* Ca₂Sn [Pnma], Y_Ca center (4-fold site), 1/16 substitution: DFT-PBE lattice constant a 7.671 Å, lattice parameter b 5.163 Å, length of lattice vector c 9.597 Å, mean distance between the dopant and its 4 nearest neighbours 3.122 Å, relative change in volume per atom -1.170 %
* WMoSi₄ [Cmmm]: DFT-PBE lattice constant a 4.558 Å, lattice parameter b 7.871 Å, length of lattice vector c 4.560 Å, volumetric mass density 7.960 g/cm3, mean NN distance 2.608 Å, minimum distance between any two atoms 2.598 Å